1. V4GeS8 (space group #119), neutral vacancy on the vanadium sublattice, 26-atom cell, from the pure elements: GGA-PBE formation enthalpy 2.89 eV
2. ordered Mg0.5Cd0.5In2O4 (space group #216), neutral vacancy on the O sublattice (next to 3 In and 1 Mg), 28-atom cell, from the pure elements: MACE-MPA-0 (machine-learned potential) formation enthalpy 4.87 eV
3. Li3SrGaTe4 (space group #215), neutral vacancy on the Te sublattice, 36-atom cell, from the pure elements: GGA-PBE formation enthalpy 1.41 eV
4. ZrWCS (space group #187), neutral interstitial O atom, 32-atom cell, from the pure elements: GGA-PBEsol formation enthalpy -0.89 eV
5. Hf3S4Se2, neutral vacancy on the Se sublattice (site 2 of 2) in a sheet, 27-atom cell, from the pure elements: BLYP (remark: doubtful: it includes the strain energy of another functional's geometry) formation enthalpy 2.87 eV
6. Hg5In2Te8 (space group I-4m2), neutral Hg vacancy (site 2 of 2), 30-atom cell, from the pure elements: revPBE+D3 (remark: doubtful: it includes the strain energy of another functional's geometry) formation enthalpy 0.93 eV
7. ditantalum silicide (space group #140), neutral interstitial H atom, 24-atom cell, Si-rich: LDA formation enthalpy -0.48 eV
8. ordered In0.5Ga0.5N (space group #156), neutral vacancy on the In sublattice (site 1 of 2), under +2.4% of biaxial strain in the (0001) plane (on the ordered crystal's own axes), 32-atom cell, from the pure elements: SevenNet-0 (machine-learned potential) formation enthalpy 5.50 eV
9. ordered Mg0.375Zn0.625O (space group #8), neutral vacancy on the O sublattice (site 4 of 6), 32-atom cell, from the pure elements: r2SCAN+D3(BJ)-ATM (remark: doubtful: it includes the strain energy of another functional's geometry) formation enthalpy 4.31 eV
10. In3Cu5O4 (space group #3), neutral vacancy on the In sublattice (3-fold site), 24-atom cell, from the pure elements: GGA-PBE formation enthalpy 0.39 eV
11. GeBiSb3Se7 (space group #156), neutral vacancy on the Se sublattice (site 5 of 7), 36-atom cell, from the pure elements: rVV10 formation enthalpy 1.56 eV
12. ordered Mg0.5Zn0.5F2 (space group #65), neutral interstitial H atom, under -2% of biaxial strain in the (001) plane ({001} on the underlying tetragonal axes), 24-atom cell, from the pure elements: optB86b-vdW (remark: doubtful: it includes the strain energy of another functional's geometry) formation enthalpy 2.95 eV
13. Cu2InGaO4 (space group P-3m1), neutral O vacancy (next to 1 Cu and 3 Ga), 32-atom cell, from the pure elements: PBE+D3(BJ) (remark: doubtful: it includes the strain energy of another functional's geometry) formation enthalpy 4.05 eV
14. Ag3As (space group P63cm), neutral As vacancy, 24-atom cell, Ag-rich: PET-MAD-S 1.6 (machine-learned potential) formation enthalpy 1.00 eV
15. copper gallium sulfide (space group #123), neutral Cu on the S site (next to 2 Cu and 4 Ga), 32-atom cell, from the pure elements: GGA-PBEsol formation enthalpy 2.12 eV
16. PbSiGe2 (space group #115), neutral vacancy on the Ge sublattice, 32-atom cell, from the pure elements: GGA-PBEsol formation enthalpy 1.12 eV
17. ordered Ge0.5Si2.5N4 (space group #82), neutral vacancy on the N sublattice (next to 1 Ge and 2 Si), 28-atom cell, from the pure elements: r²SCAN (remark: doubtful) formation enthalpy 4.59 eV
18. MoSSe, neutral Se on the S site in a sheet, 36-atom cell, from the pure elements: GGA-PBEsol formation enthalpy 0.36 eV
19. ordered W0.5Mo0.5Se2 (space group #187), neutral vacancy on the Se sublattice (next to 3 Mo), 24-atom cell, from the pure elements: LDA (remark: doubtful: it includes the strain energy of another functional's geometry) formation enthalpy 3.23 eV
20. ordered In0.5Al0.25Ga0.25As0.75Sb0.25 (space group #6), neutral vacancy on the Sb sublattice, 32-atom cell, from the pure elements: GGA-PBEsol (remark: doubtful: it includes the strain energy of another functional's geometry) formation enthalpy 1.82 eV
21. ordered Zn0.5Hg0.5Se0.5Te0.5 (space group #160), neutral Hg self-interstitial, 28-atom cell, from the pure elements: PET-OMAD-S+D3(BJ) (machine-learned potential) formation enthalpy 1.46 eV
22. MgAlB4 (space group #71), neutral vacancy on the Mg sublattice, 24-atom cell, from the pure elements: revTPSS (remark: doubtful: it includes the strain energy of another functional's geometry) formation enthalpy 2.21 eV
23. ordered YGa0.5In0.5N2 (space group #166), neutral In on the Ga site, 32-atom cell, from the pure elements: MACE-MPA-0+D3(BJ) (machine-learned potential) formation enthalpy 0.38 eV
24. vacancy-ordered double perovskite cesium platinum iodide, neutral vacancy on the Pt sublattice, 36-atom cell, from the pure elements: GGA-PBEsol (remark: doubtful) formation enthalpy 3.32 eV
25. Tl3Br2I (space group #187), neutral interstitial O atom, 24-atom cell, from the pure elements: SCAN (remark: doubtful: it includes the strain energy of another functional's geometry) formation enthalpy 0.36 eV
26. ditungsten boride (space group #140), neutral vacancy on the W sublattice, 24-atom cell, W-rich: LDA (remark: doubtful: it includes the strain energy of another functional's geometry) formation enthalpy 3.19 eV
27. GeBi3SbTe7 (space group #156), neutral Te self-interstitial, 36-atom cell, from the pure elements: GGA-PBEsol (remark: doubtful: it includes the strain energy of another functional's geometry) formation enthalpy 1.20 eV
28. rutile titanium dioxide (space group #136), neutral vacancy on the O sublattice, 24-atom cell, O-rich: LDA (remark: doubtful: it includes the strain energy of another functional's geometry) formation enthalpy 5.08 eV
29. ordered Zn0.5Hg0.5S0.5Te0.5 (space group #156), neutral vacancy on the Hg sublattice, 36-atom cell, from the pure elements: PET-OMAD-S (machine-learned potential) formation enthalpy 1.81 eV
30. CdScInO4 (space group #160), neutral Sc self-interstitial, 28-atom cell, from the pure elements: PW91 (remark: doubtful: it includes the strain energy of another functional's geometry) formation enthalpy -1.77 eV
31. zircon-type LuPO4 (space group I41/amd), neutral O vacancy, 36-atom cell, from the pure elements: GGA-PBEsol formation enthalpy 4.98 eV
32. TiCuAl4 (space group #65), neutral Al on the Cu site, 24-atom cell, from the pure elements: MACE-MPA-0 (machine-learned potential) formation enthalpy 0.64 eV